Relaxed structures from a DFT study of Fe on Zn's site at the Se core of the 30° Shockley partial in ZnSe (F-43m)

They can include metastable forms and reference structures, such as a clean host or a free molecule. Learned potentials proposed many of the starting structures, and made any amorphous part.

The defect in the perfect supercell (FeSe288Zn287, charge -1, net moment 3.1 μB), relaxed in r2SCAN:
576
Lattice="20.8208 -19.63 0 20.8208 19.63 0 0 0 16.0279" pbc="T T T"
Se 20.82 -17.178 0
Zn 23.132 -16.359 0
Se 16.193 -13.904 0
Se 23.133 -13.906 0
Zn 18.507 -13.088 0
Zn 25.448 -13.086 -0.001
Se 11.567 -10.632 0
Se 18.506 -10.633 0
Se 25.445 -10.634 0
Zn 13.88 -9.815 0
Zn 20.821 -9.816 0
Se 13.88 -7.36 0
Se 20.819 -7.362 0
Se 27.751 -7.362 0.004
Zn 9.253 -6.542 0
Zn 16.194 -6.543 0
Zn 23.135 -6.545 0
Se 9.254 -4.088 0
Se 16.194 -4.089 0
Se 23.136 -4.09 0
Se 30.08 -4.094 0
Zn 4.623 -3.271 0
Zn 11.567 -3.269 0
Zn 18.509 -3.272 -0.001
Se 4.626 -0.818 0
Se 11.567 -0.817 0
Se 18.508 -0.819 -0.001
Se 25.45 -0.82 -0.001
Se 32.384 -0.808 0.004
Se 39.327 -0.82 -0.001
Zn 6.939 0.002 0
Zn 13.881 0.003 -0.001
Zn 20.823 0 -0.001
Se 6.941 2.454 0
Se 13.881 2.455 -0.001
Se 20.822 2.453 -0.001
Se 27.762 2.453 0
Se 34.701 2.456 0
Zn 9.255 3.277 -0.001
Zn 16.194 3.276 -0.001
Zn 23.135 3.271 -0.001
Zn 30.075 3.271 0
Zn 37.013 3.27 -0.001
Se 9.255 5.727 -0.001
Se 16.194 5.725 -0.001
Se 23.134 5.725 -0.001
Se 30.074 5.727 0
Zn 18.504 6.548 -0.001
Zn 25.447 6.543 -0.001
Zn 32.387 6.543 0
Se 25.448 8.997 -0.001
Zn 13.886 9.849 0.008
Zn 20.814 9.817 -0.001
Zn 27.759 9.816 -0.001
Se 20.821 12.269 -0.001
Se 27.761 12.27 -0.001
Zn 16.163 13.07 0.009
Zn 23.13 13.086 -0.001
Se 23.133 15.54 -0.001
Zn 20.816 19.627 -0.001
Zn 19.661 -16.361 2.003
Se 19.663 -13.906 2.003
Se 26.606 -13.903 2.003
Zn 15.036 -13.088 2.003
Zn 21.977 -13.088 2.003
Se 15.036 -10.632 2.003
Se 21.976 -10.634 2.004
Se 28.92 -10.63 2.001
Zn 10.409 -9.814 2.003
Zn 17.35 -9.815 2.003
Zn 24.292 -9.815 2.003
Se 10.41 -7.36 2.003
Se 17.35 -7.361 2.003
Se 24.286 -7.362 2.005
Se 31.234 -7.357 1.997
Zn 33.567 -6.56 1.979
Zn 12.723 -6.542 2.003
Zn 19.665 -6.544 2.003
Zn 26.604 -6.545 2.003
Se 5.783 -4.089 2.003
Se 12.724 -4.089 2.003
Se 19.665 -4.09 2.003
Se 26.606 -4.09 2.004
Se 33.541 -4.095 1.997
Zn 8.096 -3.27 2.003
Zn 15.038 -3.27 2.003
Zn 21.981 -3.273 2.002
Zn 28.928 -3.279 1.994
Zn 35.85 -3.284 1.993
Se 1.156 -0.818 2.003
Se 8.097 -0.817 2.003
Se 15.037 -0.818 2.003
Se 21.979 -0.819 2.003
Se 28.918 -0.82 2.004
Se 35.855 -0.822 2.001
Zn 3.468 0 2.003
Zn 10.41 0.003 2.003
Zn 17.352 0.001 2.003
Zn 24.294 -0.002 2.002
Zn 31.232 0.001 2.003
Zn 38.166 -0.006 2.001
Se 3.47 2.454 2.003
Se 10.411 2.455 2.003
Se 17.352 2.452 2.002
Se 24.292 2.453 2.003
Se 31.229 2.458 2.006
Se 38.17 2.452 2.003
Zn 5.784 3.275 2.003
Zn 12.724 3.278 2.003
Zn 19.664 3.273 2.002
Zn 26.606 3.27 2.003
Zn 33.544 3.27 2.003
Se 12.724 5.726 2.002
Se 19.664 5.725 2.002
Se 26.604 5.725 2.003
Se 33.544 5.727 2.004
Zn 15.04 6.545 2.005
Zn 21.976 6.544 2.002
Zn 28.917 6.544 2.003
Zn 8.1 6.55 2.001
Se 15.042 8.989 2.007
Se 21.978 8.997 2.002
Se 28.917 8.998 2.003
Zn 10.419 9.826 1.992
Zn 17.347 9.817 2.005
Zn 24.289 9.815 2.003
Se 17.36 12.267 2.007
Se 24.292 12.269 2.003
Zn 19.663 13.084 2.006
Zn 26.603 13.088 2.003
Se 19.663 15.54 2.002
Zn 21.972 16.356 2.003
Se 20.82 -17.177 4.006
Zn 23.133 -16.359 4.006
Se 16.193 -13.906 4.007
Se 23.134 -13.905 4.006
Zn 18.506 -13.089 4.007
Zn 25.449 -13.085 4.006
Se 11.566 -10.632 4.007
Se 18.506 -10.634 4.007
Se 25.449 -10.632 4.006
Zn 13.88 -9.815 4.007
Zn 20.821 -9.816 4.007
Zn 27.767 -9.812 4.004
Se 13.88 -7.361 4.007
Se 20.819 -7.362 4.007
Se 27.763 -7.36 4.006
Zn 9.254 -6.542 4.006
Zn 16.194 -6.543 4.006
Zn 23.134 -6.544 4.008
Zn 30.085 -6.547 3.997
Se 9.254 -4.088 4.007
Se 16.194 -4.09 4.006
Se 23.135 -4.09 4.007
Se 30.075 -4.09 4.006
Se 37.012 -4.092 4.004
Zn 4.625 -3.271 4.007
Zn 11.567 -3.27 4.007
Zn 18.509 -3.272 4.006
Zn 25.452 -3.274 4.006
Zn 32.395 -3.281 3.997
Se 4.627 -0.817 4.007
Se 11.567 -0.817 4.007
Se 18.508 -0.819 4.006
Se 25.448 -0.818 4.007
Se 32.386 -0.82 4.006
Se 39.326 -0.82 4.006
Zn 6.939 0.003 4.007
Zn 13.881 0.003 4.007
Zn 20.823 -0.001 4.006
Zn 27.764 -0.004 4.006
Zn 34.7 -0.007 4.004
Se 6.941 2.455 4.007
Se 13.881 2.454 4.006
Se 20.822 2.452 4.006
Se 27.761 2.453 4.007
Se 34.7 2.452 4.007
Zn 9.255 3.277 4.006
Zn 16.196 3.271 4.007
Zn 23.135 3.271 4.006
Zn 30.074 3.272 4.008
Zn 37.013 3.268 4.006
Se 9.255 5.728 4.006
Se 16.197 5.72 4.008
Se 23.135 5.725 4.006
Se 30.073 5.728 4.008
Zn 18.508 6.544 4.007
Zn 25.447 6.543 4.006
Zn 32.387 6.543 4.007
Zn 11.57 6.551 4.005
Se 11.569 9 4.004
Se 18.511 8.995 4.008
Se 25.448 8.997 4.006
Zn 13.886 9.818 4.004
Zn 20.82 9.815 4.007
Zn 27.76 9.816 4.006
Se 13.882 12.268 4.011
Se 20.827 12.268 4.008
Se 27.762 12.27 4.006
Zn 16.192 13.081 4.004
Zn 23.135 13.086 4.008
Se 23.134 15.541 4.007
Zn 18.501 16.352 4.005
Zn 20.816 19.627 4.006
Zn 19.662 -16.361 6.01
Se 19.663 -13.906 6.01
Se 26.605 -13.903 6.01
Zn 15.036 -13.089 6.01
Zn 21.978 -13.087 6.01
Se 15.036 -10.633 6.01
Se 21.978 -10.633 6.01
Se 28.92 -10.631 6.01
Zn 10.409 -9.814 6.01
Zn 17.35 -9.816 6.01
Zn 24.294 -9.815 6.01
Se 10.41 -7.36 6.01
Se 17.349 -7.362 6.01
Se 24.292 -7.361 6.01
Se 31.231 -7.359 6.01
Zn 12.723 -6.542 6.01
Zn 19.663 -6.544 6.01
Zn 26.61 -6.545 6.01
Zn 33.55 -6.547 6.01
Se 5.784 -4.088 6.01
Se 12.724 -4.089 6.01
Se 19.664 -4.09 6.01
Se 26.605 -4.09 6.01
Se 33.542 -4.09 6.01
Zn 8.096 -3.269 6.01
Zn 15.038 -3.271 6.01
Zn 21.98 -3.272 6.01
Zn 28.925 -3.277 6.01
Zn 35.856 -3.28 6.01
Se 1.156 -0.819 6.01
Se 8.097 -0.816 6.01
Se 15.038 -0.818 6.01
Se 21.978 -0.818 6.01
Se 28.918 -0.819 6.01
Se 35.856 -0.821 6.01
Zn 3.468 0 6.01
Zn 10.411 0.004 6.01
Zn 17.352 -0.002 6.01
Zn 24.293 -0.001 6.01
Zn 31.234 -0.005 6.01
Zn 38.167 -0.006 6.01
Se 17.353 2.45 6.01
Se 3.47 2.454 6.01
Se 10.411 2.456 6.01
Se 24.291 2.453 6.01
Se 31.23 2.453 6.01
Se 38.17 2.452 6.01
Zn 5.784 3.274 6.01
Zn 12.725 3.277 6.01
Zn 19.666 3.271 6.01
Zn 26.605 3.27 6.01
Zn 33.544 3.268 6.01
Se 12.725 5.727 6.01
Se 19.666 5.723 6.01
Se 26.604 5.726 6.01
Se 33.543 5.725 6.01
Zn 8.1 6.549 6.01
Zn 15.04 6.545 6.01
Zn 21.978 6.543 6.01
Zn 28.916 6.545 6.01
Se 15.04 8.994 6.01
Se 21.98 8.996 6.01
Se 28.917 8.999 6.01
Zn 10.417 9.82 6.01
Zn 17.351 9.815 6.01
Zn 24.291 9.815 6.01
Se 17.354 12.267 6.01
Se 24.295 12.269 6.01
Zn 19.663 13.084 6.01
Zn 26.605 13.088 6.01
Se 19.663 15.539 6.01
Zn 21.973 16.356 6.01
Se 20.82 -17.178 8.014
Zn 23.133 -16.359 8.014
Se 16.193 -13.906 8.013
Se 23.134 -13.905 8.014
Zn 18.506 -13.089 8.013
Zn 25.449 -13.085 8.014
Se 11.566 -10.632 8.013
Se 18.506 -10.634 8.013
Se 25.449 -10.632 8.014
Zn 13.88 -9.815 8.013
Zn 20.821 -9.816 8.013
Zn 27.767 -9.812 8.016
Se 13.88 -7.361 8.014
Se 20.819 -7.362 8.013
Se 27.762 -7.36 8.014
Zn 9.253 -6.542 8.014
Zn 16.193 -6.543 8.014
Zn 23.134 -6.544 8.012
Zn 30.085 -6.547 8.023
Se 9.254 -4.088 8.014
Se 16.194 -4.09 8.014
Se 23.135 -4.09 8.013
Se 30.075 -4.09 8.014
Se 37.012 -4.092 8.016
Zn 4.625 -3.271 8.014
Zn 11.567 -3.269 8.014
Zn 18.509 -3.272 8.014
Zn 25.452 -3.274 8.014
Zn 32.394 -3.281 8.023
Se 4.627 -0.817 8.014
Se 11.567 -0.817 8.014
Se 18.508 -0.819 8.014
Se 25.448 -0.818 8.013
Se 32.386 -0.82 8.014
Se 39.326 -0.82 8.014
Zn 6.939 0.003 8.014
Zn 13.881 0.003 8.014
Zn 20.823 -0.001 8.014
Zn 27.764 -0.004 8.014
Zn 34.7 -0.007 8.016
Se 6.941 2.455 8.014
Se 13.881 2.454 8.014
Se 20.822 2.453 8.014
Se 27.761 2.453 8.013
Se 34.7 2.452 8.014
Zn 9.255 3.277 8.014
Zn 16.196 3.271 8.013
Zn 23.135 3.271 8.014
Zn 30.074 3.272 8.012
Zn 37.013 3.268 8.014
Se 9.255 5.728 8.014
Se 16.197 5.72 8.012
Se 23.135 5.725 8.014
Se 30.073 5.728 8.013
Zn 18.508 6.544 8.013
Zn 25.447 6.543 8.014
Zn 32.387 6.543 8.013
Zn 11.571 6.551 8.015
Se 11.568 9 8.016
Se 18.511 8.994 8.012
Se 25.448 8.997 8.014
Zn 13.886 9.818 8.015
Zn 20.82 9.815 8.013
Zn 27.76 9.816 8.014
Se 13.881 12.268 8.01
Se 20.827 12.268 8.012
Se 27.762 12.27 8.014
Zn 16.192 13.081 8.015
Zn 23.135 13.086 8.013
Se 23.134 15.541 8.014
Zn 18.501 16.352 8.015
Zn 20.816 19.627 8.014
Zn 19.661 -16.361 10.017
Se 19.663 -13.906 10.017
Se 26.605 -13.903 10.017
Zn 15.036 -13.088 10.017
Zn 21.977 -13.088 10.017
Se 15.036 -10.633 10.017
Se 21.976 -10.634 10.016
Se 28.92 -10.63 10.019
Zn 10.409 -9.814 10.017
Zn 17.35 -9.816 10.017
Zn 24.291 -9.815 10.017
Se 10.41 -7.36 10.017
Se 17.35 -7.361 10.017
Se 24.286 -7.362 10.015
Se 31.234 -7.356 10.023
Zn 33.567 -6.56 10.042
Zn 12.723 -6.542 10.017
Zn 19.664 -6.544 10.017
Zn 26.604 -6.545 10.017
Se 5.783 -4.089 10.017
Se 12.724 -4.089 10.017
Se 19.665 -4.09 10.017
Se 26.605 -4.09 10.016
Se 33.54 -4.094 10.023
Zn 8.096 -3.27 10.017
Zn 15.038 -3.27 10.017
Zn 21.98 -3.273 10.018
Zn 28.928 -3.279 10.026
Zn 35.85 -3.284 10.028
Se 1.156 -0.818 10.017
Se 8.097 -0.817 10.017
Se 15.037 -0.818 10.017
Se 21.979 -0.819 10.017
Se 28.918 -0.819 10.016
Se 35.855 -0.822 10.019
Zn 3.468 0 10.017
Zn 10.41 0.003 10.017
Zn 17.352 0.001 10.018
Zn 24.294 -0.002 10.018
Zn 31.232 0 10.017
Zn 38.166 -0.006 10.019
Se 3.47 2.454 10.017
Se 10.411 2.455 10.017
Se 17.351 2.452 10.018
Se 24.292 2.453 10.018
Se 31.229 2.458 10.015
Se 38.17 2.452 10.017
Zn 5.784 3.274 10.017
Zn 12.724 3.278 10.018
Zn 19.664 3.273 10.018
Zn 26.606 3.27 10.018
Zn 33.544 3.27 10.017
Se 12.724 5.727 10.018
Se 19.664 5.725 10.018
Se 26.604 5.725 10.017
Se 33.544 5.727 10.016
Zn 15.04 6.545 10.015
Zn 21.976 6.544 10.018
Zn 28.917 6.544 10.017
Zn 8.1 6.55 10.019
Se 15.042 8.988 10.012
Se 21.977 8.997 10.018
Se 28.917 8.999 10.017
Zn 10.419 9.826 10.028
Zn 17.347 9.817 10.015
Zn 24.289 9.815 10.018
Se 17.36 12.267 10.012
Se 24.292 12.269 10.018
Zn 19.663 13.084 10.015
Zn 26.603 13.088 10.017
Se 19.663 15.54 10.019
Zn 21.972 16.356 10.018
Se 20.82 -17.178 12.021
Zn 23.132 -16.359 12.02
Se 16.193 -13.904 12.02
Se 23.133 -13.906 12.02
Zn 18.507 -13.088 12.02
Zn 25.448 -13.086 12.021
Se 11.567 -10.632 12.02
Se 18.506 -10.633 12.02
Se 25.445 -10.634 12.02
Zn 13.88 -9.815 12.02
Zn 20.821 -9.816 12.02
Zn 27.762 -9.812 12.024
Se 13.88 -7.36 12.021
Se 20.819 -7.362 12.02
Se 27.75 -7.362 12.016
Zn 30.081 -6.56 12.05
Zn 9.253 -6.542 12.021
Zn 16.194 -6.543 12.021
Zn 23.135 -6.545 12.02
Se 9.253 -4.088 12.021
Se 16.194 -4.089 12.021
Se 23.136 -4.09 12.02
Se 30.08 -4.094 12.02
Se 37.01 -4.096 12.026
Zn 4.623 -3.272 12.021
Zn 11.567 -3.269 12.021
Zn 18.509 -3.272 12.021
Zn 25.454 -3.276 12.022
Se 4.626 -0.818 12.021
Se 11.567 -0.817 12.021
Se 18.508 -0.819 12.021
Se 25.45 -0.82 12.021
Se 32.384 -0.809 12.016
Se 39.327 -0.82 12.021
Zn 6.939 0.002 12.021
Zn 13.881 0.004 12.021
Zn 20.823 0 12.021
Zn 27.767 -0.005 12.022
Zn 34.698 -0.003 12.024
Se 6.941 2.454 12.021
Se 13.881 2.455 12.021
Se 20.822 2.453 12.021
Se 27.762 2.453 12.021
Se 34.701 2.456 12.02
Zn 9.255 3.277 12.021
Zn 16.194 3.276 12.021
Zn 23.135 3.271 12.021
Zn 30.075 3.271 12.021
Zn 37.013 3.27 12.021
Se 9.255 5.727 12.021
Se 16.194 5.725 12.022
Se 23.134 5.725 12.021
Se 30.074 5.727 12.02
Zn 18.504 6.548 12.021
Zn 25.447 6.543 12.021
Zn 32.387 6.543 12.02
Zn 11.569 6.561 12.022
Se 11.571 9.003 12.026
Se 18.505 8.998 12.022
Se 25.447 8.997 12.021
Zn 13.888 9.848 12.011
Zn 20.814 9.817 12.021
Zn 27.759 9.816 12.021
Se 13.877 12.27 12.03
Se 20.821 12.269 12.022
Se 27.761 12.27 12.021
Zn 16.164 13.069 12.011
Zn 23.13 13.086 12.021
Se 23.133 15.54 12.021
Zn 18.491 16.35 12.023
Zn 20.815 19.627 12.021
Zn 32.405 -3.273 12.05
Zn 19.663 -16.359 14.024
Se 19.664 -13.904 14.024
Se 26.602 -13.908 14.024
Zn 15.036 -13.087 14.024
Zn 21.978 -13.087 14.024
Se 15.037 -10.632 14.024
Se 21.976 -10.633 14.024
Se 28.912 -10.639 14.024
Zn 10.41 -9.814 14.024
Zn 17.351 -9.815 14.024
Zn 24.292 -9.815 14.024
Zn 31.223 -9.781 14.024
Se 10.41 -7.36 14.024
Se 17.35 -7.361 14.024
Se 24.287 -7.362 14.024
Se 31.236 -7.357 14.024
Zn 12.723 -6.542 14.024
Zn 19.665 -6.544 14.024
Zn 26.607 -6.548 14.024
Fe 33.542 -6.543 14.024
Se 5.783 -4.089 14.024
Se 12.724 -4.088 14.024
Se 19.665 -4.09 14.024
Se 26.608 -4.091 14.024
Se 33.541 -4.098 14.024
Zn 8.095 -3.27 14.024
Zn 15.038 -3.27 14.024
Zn 21.981 -3.273 14.024
Zn 28.933 -3.283 14.024
Zn 35.822 -3.276 14.024
Se 1.155 -0.819 14.024
Se 8.097 -0.817 14.024
Se 15.038 -0.817 14.024
Se 21.979 -0.819 14.024
Se 28.92 -0.821 14.024
Se 35.861 -0.811 14.024
Zn 3.466 -0.001 14.024
Zn 10.41 0.004 14.024
Zn 17.352 0.001 14.024
Zn 24.295 -0.003 14.024
Zn 31.236 -0.002 14.024
Zn 38.168 -0.001 14.024
Se 3.469 2.452 14.024
Se 10.411 2.455 14.024
Se 17.351 2.453 14.024
Se 24.292 2.453 14.024
Se 31.23 2.458 14.024
Se 38.173 2.457 14.024
Zn 5.782 3.271 14.024
Zn 12.724 3.28 14.024
Zn 19.664 3.274 14.024
Zn 26.606 3.27 14.024
Zn 33.544 3.27 14.024
Se 12.724 5.728 14.024
Se 19.663 5.726 14.024
Se 26.604 5.725 14.024
Se 33.544 5.727 14.024
Zn 8.096 6.546 14.024
Zn 21.975 6.545 14.024
Zn 28.917 6.544 14.024
Zn 15.036 6.559 14.024
Se 15.032 9 14.024
Se 21.976 8.998 14.024
Se 28.917 8.998 14.024
Zn 17.337 9.825 14.024
Zn 24.288 9.815 14.024
Se 17.345 12.272 14.024
Se 24.291 12.269 14.024
Zn 19.648 13.083 14.025
Zn 26.602 13.087 14.024
Se 19.661 15.539 14.024
Zn 21.97 16.355 14.024
Zn 27.762 -9.812 16.024
Zn 30.081 -6.559 15.999
Se 37.01 -4.095 16.022
Zn 25.454 -3.276 16.026
Zn 32.405 -3.273 15.998
Zn 27.767 -0.005 16.026
Zn 34.698 -0.003 16.024
Zn 11.569 6.561 16.026
Se 11.57 9.003 16.022
Se 18.505 8.998 16.026
Se 13.878 12.27 16.017
Zn 18.491 16.35 16.026
